C dangling bond with three C back-bonds near the SiO2-on-diamond(111) interface, 0.9 Å into the diamond from interface 1 by HSE06 (remark: one site in one model; this method failed its lab check on Si and SiC) → effective electron correlation energy, U_eff, of the defect in charge state 0 3.24 eV
wurtzite GaN, Ir_i center, charge +2, spin 1/2, about Cs symmetry, nucleus: Ga with 4 N at 1.90 to 1.92 Å, 3.49 Å from the atom with the most spin by HSE06 (remark: this charge is never the stable one; the isotropic part lacks core polarization) → ⁶⁹Ga isotropic hyperfine coupling 1.82 MHz, Ga-69 dipolar hyperfine constant A_dip (A∥ = A_iso + 2A_dip) 5.82 MHz
single Ge vacancy in the near-interface region of HfO2 on (001)-oriented Ge, on the Ge side, 4.7 Å from interface 1 (HfO2 on the top (001) face of Ge), site with 4 Ge nearest neighbors by HSE06 (remark: one site in one model) → spin-only total magnetic moment of the supercell, charge state -1 1 μB, d_min(Ge–Ge) across the vacancy, q = -1 3.07 Å, largest local magnetic moment by Hirshfeld analysis, on Ge, charge state -1 0.19 μB
diamond-cubic Ge [Fd-3m], Nb on Ge's site, charge +1, Nb relaxed off the site, like an interstitial beside a vacancy, no free-carrier scattering, 1e20 defects/cm³ by HSE06 (partly with r2SCAN force constants) + T-matrix and Boltzmann transport (remark: the same calculation in r2SCAN missed its lab check on dopants that give free carriers; rough, as its electronic state depends on the k-points; the force constants are rough) → defect contribution to the mean phonon scattering rate at 0.5 THz 0.069 ns⁻¹, defect contribution to the mean phonon scattering rate at 1 THz 1.2 ns⁻¹, defect contribution to the mean phonon scattering rate at 1.5 THz 12 ns⁻¹, defect contribution to the mean phonon scattering rate at 2 THz 79 ns⁻¹, defect contribution to the mean phonon scattering rate at 3 THz 150 ns⁻¹, defect contribution to the mean phonon scattering rate at 4 THz 170 ns⁻¹